Computed values

Q: What does r²SCAN+rVV10 give for polar orthorhombic (Pca21) Hf0.5Zr0.5O2 with Er on 6.25% of the cation sites and compensating vacancies on 1.56% of the O sites (clamped to the polar phase's (001) plane at +2% biaxial strain, in its own lowest orientation, one quasi-random Hf15Zr15Er2O63 cell)?
A: The effective number of nearest neighbors of Er is 6.3, the average bond length lav of Er is 2.261 Å, the effective number of nearest neighbors of Hf is 6.6, the average bond length lav of Hf is 2.139 Å, the effective number of nearest neighbors of Zr is 6.5 and the average bond length lav of Zr is 2.148 Å.